* adlayer of atomic Si on Si-terminated IrSi(011) (axes b < a < c), supercell area of 1.57 nm²: optB88-vdW//rev-vdW-DF2 (remark: not checked against measurements; lies above a mixture of thinner and denser layers in rev-vdW-DF2) adsorbate formation energy averaged over the layer, 5.1 nm⁻², with chemical potentials set by SiH₄(g) and H₂(g) -0.43 eV
* an adlayer of atomic Ru on Ru(0001), 1.02 nm² cell: r2SCAN+rVV10//rev-vdW-DF2 (remark: not checked against measurements; lies above a mixture of thinner and denser layers in rev-vdW-DF2) average formation energy per adsorbed species at 3.9 per square nanometre, referred to solid ruthenium 1.04 eV, average formation energy per adsorbed species at 5.9 per square nanometre, referred to solid ruthenium 0.83 eV, average formation energy per adsorbed species at 7.9 per square nanometre, referred to solid ruthenium 0.58 eV, average formation energy per adsorbed species at 9.8 per square nanometre, referred to solid ruthenium 0.51 eV, average formation energy per adsorbed species at 11.8 per square nanometre, referred to solid ruthenium 0.35 eV, average formation energy per adsorbed species at 13.8 per square nanometre, referred to solid ruthenium 0.22 eV
* an adlayer of CH2CHCH2 on Co/Si-terminated CoSi(100), 1.17 nm² cell: RPBE//rev-vdW-DF2 (remark: not checked against measurements; lies above a mixture of thinner and denser layers in rev-vdW-DF2) adsorbate formation energy averaged over the layer, 6.0 nm⁻², with chemical potentials set by CH₄(g) and H₂(g) 4.06 eV
* an adlayer of Me-amd on Cu(111), 1.41 nm² cell, Me-amd: N,N'-dimethylacetamidinate: r2SCAN+rVV10//rev-vdW-DF2 (remark: not checked against measurements) mean formation energy per adsorbate at 0.7 per nm², referenced to CH₄(g), NH₃(g) and H₂(g) 4.02 eV, mean formation energy per adsorbate at 1.4 per nm², referenced to CH₄(g), NH₃(g) and H₂(g) 4.03 eV, mean formation energy per adsorbate at 2.1 per nm², referenced to CH₄(g), NH₃(g) and H₂(g) 4.04 eV, mean formation energy per adsorbate at 2.8 per nm², referenced to CH₄(g), NH₃(g) and H₂(g) 4.06 eV, mean formation energy per adsorbate at 3.5 per nm², referenced to CH₄(g), NH₃(g) and H₂(g) 4.19 eV, mean formation energy per adsorbate at 4.3 per nm², referenced to CH₄(g), NH₃(g) and H₂(g) 4.58 eV
* SiH₃* on W(110), supercell area of 1.14 nm²: r2SCAN+rVV10//rev-vdW-DF2 adsorbate formation energy averaged over the layer, 0.9 nm⁻², with chemical potentials set by SiH₄(g) and H₂(g) -2.69 eV, adsorbate formation energy averaged over the layer, 3.5 nm⁻², with chemical potentials set by SiH₄(g) and H₂(g) -2.88 eV, adsorbate formation energy averaged over the layer, 4.4 nm⁻², with chemical potentials set by SiH₄(g) and H₂(g) -2.79 eV
* adlayer of NiCp on Al/Ni-terminated NiAl(110), supercell area of 1.64 nm²: rev-vdW-DF2 (remark: not checked against measurements) average formation energy per adsorbate with respect to solid Ni, CH₄ gas and H₂ gas, 4.3 adsorbates/nm² 5.49 eV
* H/δ-Ni₂Si(100), Ni-terminated, axes b < a < c, supercell area of 1.05 nm²: RPBE//rev-vdW-DF2 (remark: not checked against measurements; the surface itself rearranges; at best metastable in rev-vdW-DF2) ΔEf per adsorbate at 23.9 nm^-2 vs. H₂(g), mean 0.25 eV
* F/NiSi(010) (atomic adlayer, Ni/Si-terminated surface, b < a < c), supercell area of 1.16 nm²: optB88-vdW//rev-vdW-DF2 (remark: not checked against measurements; the surface itself rearranges) ΔEf per adsorbate at 10.4 nm^-2 vs. F₂(g), mean -3.94 eV